gamma-Bi2MoO6 by r2SCAN → mass per unit volume 8.07 g/cm³, energy relative to the most stable decomposition products -19 meV per atom, atomization energy per atom 4.77 eV per atom; vs lab value: density 8.29 g/cm³ (koechlinite, calculated from X-ray cell)
SiS2 (C2/c, no. 15) by r2SCAN → mass per unit volume 1.81 g/cm³, energy relative to the most stable decomposition products 35 meV per atom, atomization energy per atom 4.25 eV per atom; vs lab value: SiS2 (Ibam): density 2020 kg/m³, or 2.02 g/cm³ (298 K), cohesive energy 4.21 eV per atom (heats of formation)
Sc6Ti3C7 (P-31m, no. 162) by r2SCAN → mass per unit volume 3.83 g/cm³, energy relative to the most stable decomposition products 69 meV per atom, atomization energy per atom 6.41 eV per atom, total DOS at the Fermi energy 0.17 per eV per atom
PdPtCdPb (Cmcm, no. 63) by r2SCAN → mass per unit volume 13.32 g/cm³, atomization energy per atom 3.70 eV per atom, total DOS at the Fermi energy 0.378 per eV per atom